| Crystal | Case | Functional | Remark | Result |
|---|---|---|---|---|
| perovskite modification of KNbO<sub>3</sub> | (111) film at 0% biaxial strain, space group R3m, pseudocubic axes a ≤ b ≤ c, single domain at 0 K and fixed strain | LDA | the same calculation in r2SCAN+rVV10 missed its lab check; functionals give different space groups; seems to include a switch that may be irreversible; the cell is polar, so this may be a frozen ferroelectric's response; r2SCAN+rVV10 missed a lab check of how strain shifts anatase's soft mode | electric-field-induced polarisation at 1 MV/cm along the softer of the two film-normal directions 25.57 μC/cm2; out-of-plane W<sub>st</sub> at 1 MV/cm (softer field polarity) 2.17 J/cm³ |
| perovskite-type SrTiO<sub>3</sub> in which sodium replaces 2 of the strontium atoms and niobium replaces 2 of the titanium atoms in 8 formula units | one quasi-random cell, stress-free, space group P1, pseudocubic axes a ≤ b ≤ c, single domain at 0 K and fixed strain | r2SCAN+rVV10 with PBEsol's Born charges and ε∞ | this method missed its lab check; functionals give different space groups; seems to include a switch that may be irreversible; the cell is polar, so this may be a frozen ferroelectric's response; its force constants are noisier than usual; omits the quantum motion that keeps real SrTiO3 non-polar | induced polarization along the a axis at 1 MV/cm for the softer field polarity 28.06 μC/cm2; energy storage density at 1 MV/cm along the a axis, in the softer sense 9.26 J/cm³ |